First-principles data

We ran DFT (r2SCAN) on HfSn₂SSe₅ (P3m1, no. 156) and found that its electron band mass is 0.41 m0.
We ran DFT (r2SCAN) on Sr2Al2Si2P5N (P1) and found that its electron band mass is 0.54 m0.
We ran DFT (PBEsol) on K₂ThGeSeS₃ (Pm, no. 6) and found that its electron band mass is 0.82 m0.
We ran DFT (PBEsol) on the tin cadmium mercury sulfide SnCdHg₃S₅ (R3m, no. 160) (remark: doubtful: the gap is so narrow that the bands may be inverted) and found that its electron band mass is 0.09 m0.
We ran DFT (PBEsol) on CuAuZnGeS₄ (I4̄, no. 82) (remark: doubtful: the gap is so narrow that the bands may be inverted) and found that its electron band mass is 0.06 m0.
We ran DFT (r2SCAN) on LiBTiO₄ (I4̄, no. 82) and found that its electron band mass is 3.19 m0.
We ran r²SCAN+D4+SOC on MgSiF₆ (R3̄, no. 148) and found that its electron band mass is 0.56 m0.
We ran rVV10 on BiInSb₂S₆ (Cm, no. 8) and found that its electron band mass is 0.35 m0.
When In2SSeTe (Cm) is calculated with DFT (r2SCAN), the electron band mass is 0.17 m0.
We ran DFT (r2SCAN) on In2Ga5As7 (R3m) and found that its electron band mass is 0.03 m0.
When the potassium tantalum arsenide KTaAs₂ (I4̄2d, no. 122) is calculated with DFT (r2SCAN), the electron band mass is 0.75 m0.
When B₂PN (P4̄m2, no. 115) is calculated with LDA (VWN), the electron band mass is 0.28 m0.
When Mg4Sn3GeSb8 (P1) is calculated with DFT (PBEsol), the electron band mass is 0.05 m0.
We ran DFT (r2SCAN) on NaLaAuBi (F-43m) and found that its electron band mass is 0.15 m0.
We ran hybrid DFT (HSE06) on the copper mercury gallium selenide CuHg₂GaSe₄ (I4̄2m, no. 121) and found that its electron band mass is 0.05 m0.
We ran DFT (PBEsol) on Mg2HgZnSe4 (I-42m) and found that its electron band mass is 0.11 m0.
When CdSnBr6 (R-3) is calculated with DFT (r2SCAN), the electron band mass is 0.37 m0.
When Mg3HgZn4S8 (P3m1) is calculated with DFT (r2SCAN), the electron band mass is 0.26 m0.
We ran DFT (r2SCAN) on BaCdPH (P6₃mc, no. 186) and found that its electron band mass is 0.39 m0.
We ran DFT (r2SCAN) on CaCdAsH (P6₃mc, no. 186) and found that its electron band mass is 0.48 m0.
We ran DFT (r2SCAN) on the magnesium zinc mercury oxide MgZn₃Hg₂O₆ (Pm, no. 6) and found that its electron band mass is 0.30 m0.
We ran hybrid DFT (HSE06) on the cesium gold indium hydride Cs₂AuInH₆ (Cm, no. 8) and found that its electron band mass is 1.05 m0.
When the barium strontium aluminum arsenide Ba₂SrAl₂As₄ (C2/m, no. 12) is calculated with DFT (r2SCAN), the electron band mass is 0.32 m0.
When the cesium scandium sulfide CsScS₂ (P6₃/mmc, no. 194) is calculated with mTASK, the electron band mass is 0.74 m0.